| compound | space group | experiment | method | formation energy per atom [eV atom⁻¹] |
|---|---|---|---|---|
| KGa2I3Br4 | P-1 | - | r²SCAN+rVV10 | -1.01 |
| Br₄NbO₂V | No. 5 | - | r²SCAN+rVV10 | -1.67 |
| BaFNaSe | No. 129 | - | r²SCAN+rVV10 | -2.66 |
| selenium dioxide | No. 33 | SeO2 (P42/mbc): formation enthalpy = -226.4 kJ/mol (298 K, rotating-bomb calorimetry) | r²SCAN+rVV10 | -0.72 |